Simulation summary

PBEsol gives Mg2V4CN (P-3m1) a lowest optical phonon at the zone centre (negative if imaginary) of 71.90 cm⁻¹, a resistivity from phonons at 300 K (in the basal plane) of 37.89 μΩ cm, a resistivity from phonons at 300 K (along c) of 38.27 μΩ cm, an electron-phonon coupling constant λ of 0.235 and an electrons' mean free path at 300 K of 6.784 nm.

PBEsol gives Sr2CrTaO6 (I4/m) (remark: not the ground state; doubtful) a hole mass (harmonic mean over directions) of 2.681 m_e.

HSEsol gives Sc2AuZnSi2 (P-6m2) a volume of 17 Å³/atom.

AM05 predicts that Hf2IrCu (Fm-3m) has a volume of 17 Å³/atom.

r2SCAN gives LaCuO3 (Ama2) a hole mass (harmonic mean over directions) of 6.121 m_e.

HSE06 gives YNiAs (P63mc) (on the lattice of YPdAs) (remark: doubtful) a lowest optical phonon at the zone centre (negative if imaginary) of 25.13 cm⁻¹.

PBEsol predicts that GePb2Si2C4Sn (P1) (-1% uniaxial strain along [001]) has a lowest optical phonon at the zone centre (negative if imaginary) of 84.46 cm⁻¹.

r2SCAN gives CsCaH2F (P4/mmm) a volume of 19 Å³/atom.

LDA gives HgGaBr4 (P-1) (at 1.5 GPa) a theoretical band gap of 2.2 eV.

BEEF-vdW gives Sc3Ga2N5 (R-3m) a volume of 11 Å³/atom.

PBEsol predicts that K2BaTa2O7 (I4/mmm) (at 8 GPa) has a volume of 14 Å³/atom.

PET-OMat-S (machine-learned potential) predicts that Ag2InBS4 (I-4) has an elastic constant C44 of 25.33 GPa, a Poisson's ratio (Hill average) of 0.357, a longitudinal speed of sound in a polycrystal of 4.454 km/s, a transverse speed of sound in a polycrystal of 2.098 km/s and an elastic Debye temperature of 256.5 K.